Crystal  System  Theory  Remark  Result
P-4m2 InAlP2 doped with 1.4×10²¹ cm⁻³ Be (12.5% of the Al sites)  ordered alloy, periodic array of neutral dopants, at the undoped r2SCAN lattice, no spin-orbit coupling  LAK on r2SCAN geometries  not checked against measurements  shift of the valence band edge on doping (aligned at the host's cores) 0.139 eV; spectral weight kept by the valence band edge 99 %; share of the valence band edge on Be 0.9 %; shift of the conduction band edge on doping (aligned at the host's cores) 0.127 eV; spectral weight kept by the conduction band edge 100 %; share of the conduction band edge on Be 1.3 %
AlAs:O (F-43m, [O] = 1.4×10²¹ cm⁻³, 6.25% of the As sublattice)  periodic array of neutral dopants, at the undoped r2SCAN lattice, site symmetry 3m, no spin-orbit coupling  TASK on r2SCAN geometries  not checked against measurements  shift of the valence band edge on doping (aligned at the host's cores) -0.046 eV; spectral weight kept by the valence band edge 79 %; share of the valence band edge on O 0.9 %; spin splitting of the valence band edge (minority minus majority) 0.028 eV; shift of the conduction band edge on doping (aligned at the host's cores) 0.091 eV; spectral weight kept by the conduction band edge 80 %
GaP:C (F-43m, [C] = 1.5×10²¹ cm⁻³, 6.25% of the P sublattice)  periodic array of neutral dopants, at the undoped r2SCAN lattice, no spin-orbit coupling  HSE06 on r2SCAN geometries  not checked against measurements  shift of the valence band edge on doping (aligned at the host's cores) 0.119 eV; spectral weight kept by the valence band edge 98 %; share of the valence band edge on C 4.2 %; shift of the conduction band edge on doping (aligned at the host's cores) 0.081 eV; spectral weight kept by the conduction band edge 95 %; share of the conduction band edge on C 0.7 %
3C-SiC (F-43m) containing 3.0×10²¹ cm⁻³ of substitutional Ti_Si (6.25% of the Si sublattice)  periodic array of neutral dopants, at the undoped r2SCAN lattice, no spin-orbit coupling  DFT (r2SCAN)  not checked against measurements  shift of the valence band edge on doping (aligned at the host's cores) -0.209 eV; spectral weight kept by the valence band edge 92 %; share of the valence band edge on Ti 4.7 %; shift of the conduction band edge on doping (aligned at the host's cores) 0.025 eV; spectral weight kept by the conduction band edge 84 %; share of the conduction band edge on Ti 11 %
2H-MoS2 (P63/mmc) with a substitutional Br_S density of 7.7×10²⁰ cm⁻³ (2.08% of the S sublattice)  bulk layered crystal, periodic array of neutral dopants, at the undoped r2SCAN+rVV10 lattice, site symmetry 3m, no spin-orbit coupling  TASK on r2SCAN+rVV10 geometries  not checked against measurements; another form is close in energy, and other methods may prefer it; its carriers are neither clearly free nor bound  shift of the valence band edge on doping (aligned at the host's cores) -0.018 eV; spectral weight kept by the valence band edge 99 %; share of the valence band edge on Br 0.2 %; spin splitting of the valence band edge (minority minus majority) 0.032 eV
2H-WS2 (P63/mmc) with a substitutional Cl_S density of 5.7×10²⁰ cm⁻³ (1.56% of the S sublattice)  bulk layered crystal, periodic array of neutral dopants, at the undoped r2SCAN+rVV10 lattice, site symmetry m, no spin-orbit coupling  LAK on r2SCAN+rVV10 geometries  not checked against measurements; another form is close in energy, and other methods may prefer it  shift of the valence band edge on doping (aligned at the host's cores) -0.014 eV; spectral weight kept by the valence band edge 99 %; share of the valence band edge on Cl 0.2 %; spin splitting of the valence band edge (minority minus majority) 0.020 eV; shift of the conduction band edge on doping (aligned at the host's cores) -0.032 eV; spectral weight kept by the conduction band edge 87 %
hexagonal 2H-MoS2 (P63/mmc) with Mo sites 3.12% occupied by V (5.8×10²⁰ dopants/cm³)  bulk layered crystal, periodic array of neutral dopants, at the undoped r2SCAN+rVV10 lattice, no spin-orbit coupling  r2SCAN on r2SCAN+rVV10 geometries  not checked against measurements  shift of the valence band edge on doping (aligned at the host's cores) 0.069 eV; spectral weight kept by the valence band edge 97 %; share of the valence band edge on V 4.9 %; shift of the conduction band edge on doping (aligned at the host's cores) 0.031 eV; spectral weight kept by the conduction band edge 98 %; share of the conduction band edge on V 1.3 %
GaP (F-43m) with C replacing 3.12% of the Ga atoms (7.7×10²⁰ cm⁻³)  periodic array of neutral dopants, at the undoped r2SCAN lattice, no spin-orbit coupling  TASK on r2SCAN geometries  not checked against measurements  shift of the valence band edge on doping (aligned at the host's cores) -0.014 eV; spectral weight kept by the valence band edge 96 %; share of the valence band edge on C 0.4 %; spin splitting of the valence band edge (minority minus majority) 0.012 eV